Q: What does r2SCAN on HSE06 geometries give for P on Si's site next to a vacancy of Si in 4H-SiC in P63mc (4H polytype, charge -2, spin 1/2, on the hexagonal site of Si and the quasi-cubic site of Si, about C1 symmetry, nucleus: C with 3 Si at 1.78 to 1.79 Å, 3.38 Å from the atom with the most spin) (remark: in a test radical the isotropic part was over 25% off the all-electron value)?
A: The ¹³C Fermi contact term a is 34.6 MHz and the ¹³C anisotropic hyperfine parameter b (A∥ = a + 2b) is 13.5 MHz.